DFT results

[r²SCAN] P2 Tc1 W1 (P6̄m2, no. 187): net magnetization = 0.00 μ_B/atom
[r²SCAN] marshite (copper iodide): net magnetization = 0.00 μ_B/atom
[optB86b-vdW] Bi2 Pb1 Po2 S2 (R3̄m, no. 166): net magnetization = 0.00 μ_B/atom
[r²SCAN] Li1 O2 Ta1 (R3m, no. 160): net magnetization = 0.00 μ_B/atom
[r²SCAN] B5 Ba1 Ga4 (P4/mmm, no. 123): net magnetization = 0.00 μ_B/atom
[r²SCAN] In1 Li2 O4 Y1 (Imm2, no. 44): net magnetization = 0.00 μ_B/atom
[r2SCAN+rVV10] tungsten(VI) oxide (I4mm, no. 107): net magnetization = 0.00 μ_B/atom
[r²SCAN] CeB2C (R-3m): net magnetization = 0.00 μ_B/atom
[GGA-PBEsol] Be2 Ni3 Si2 (R3̄m, no. 166): net magnetization = 0.00 μ_B/atom
[r2SCAN+rVV10] lithium trisilicate (Cmc2₁, no. 36): net magnetization = 0.00 μ_B/atom
[r²SCAN] La2 O5 Th1 (R3̄m, no. 166): net magnetization = 0.00 μ_B/atom
[r²SCAN] H1 N1 Sc2 (P3m1, no. 156): net magnetization = 0.17 μ_B/atom
[r²SCAN] Al1 Nb1 Ta6 (R3̄m, no. 166): net magnetization = 0.00 μ_B/atom
[r2SCAN+rVV10] Br1 H3 I2 Sr3 (Cmme, no. 67): net magnetization = 0.00 μ_B/atom
[r²SCAN] Hf4 N5 (C2/m, no. 12): net magnetization = 0.00 μ_B/atom
[GGA-PBE] Rh2HgBi3 (Fmm2): net magnetization = 0.00 μ_B/atom
[GGA-PBEsol] Sc2Cd6SnC (R3m): net magnetization = 0.00 μ_B/atom
[r2SCAN+D4] As2 O6 S1 (C2, no. 5): net magnetization = 0.00 μ_B/atom
[r2SCAN+rVV10] BaCN2 (Pnnm): net magnetization = 0.00 μ_B/atom
[r²SCAN] Ge1 Na1 S4 Y1 (P2₁, no. 4): net magnetization = 0.00 μ_B/atom
[HSE] ordered Sr₀.₅Ca₀.₅TiO₃ (Ama2, no. 40): net magnetization = 0.00 μ_B/atom
[r2SCAN+rVV10] SrAs (R-3m): net magnetization = 0.01 μ_B/atom
[GGA-PBE] Al1 C5 Ta4 (I4/m, no. 87): net magnetization = 0.00 μ_B/atom
[r²SCAN] C15 HfZn₂: net magnetization = 0.36 μ_B/atom